Computed values

[DFT (r2SCAN)] In atom inserted into amorphous Ru72B28, relaxed from the largest voids, mean over sites (remark: a learned potential made the glass): net Bader charge on In at the saddle point of the lowest-barrier jump = 0.64 e, In Bader volume in the transition state for the lowest-barrier migration hop = 14.4 Å³, m_In at the transition state (TS) of the lowest-barrier hop = 0 μ_B, first-neighbor distance of In at the saddle of the hop with the lowest activation energy = 2.48 angstrom